- an O vacancy with added S near the interface of SiO2 on the polar faces of 4H-SiC, 0.9 Å into the amorphous SiO2 from interface 1, the Si face, (0001), of 4H-SiC against SiO2: r2SCAN (remark: one site in one model; not checked against measurements) binding energy (positive if bound) relative to a free S atom (charge 0 before and after) 3.57 eV, binding energy (positive if bound) relative to a free S atom (Fermi level at the VBM of 4H-SiC) 3.57 eV, binding energy (positive if bound) relative to a free S atom (Fermi level at mid-gap of 4H-SiC) 3.57 eV, binding energy (positive if bound) relative to a free S atom (Fermi level at the CBM of 4H-SiC) 3.57 eV